| Crystal | System | Functional | Remark | Result |
|---|---|---|---|---|
| oxygen vacancy with incorporated nitrogen near the interface between amorphous Al2O3 and the amorphous InGaZn4O7 beneath it | a-InGaZn4O7 side of interface 1, d = 1.0 Å | hybrid DFT (HSE06) | one site in one model; a metastable level; a nearby site is lower; a lower state of another sort isn't counted; includes a wider rearrangement of the stack; an unsure charge correction; this method missed its lab check | E(+5/+4) − EV, with EV of amorphous InGaZn4O7 1.20 eV |
| In_Hf defect near the interface between amorphous HfO2 and the amorphous InGaZn4O7 beneath it | interface 2, depth 6.0 Å into a-HfO2, 6 oxygen neighbors | HISS | one site in one model; a metastable level in HSE06; the same calculation in HSE06 missed its lab check | E(0/-1) − EV, with EV of amorphous InGaZn4O7 1.78 eV |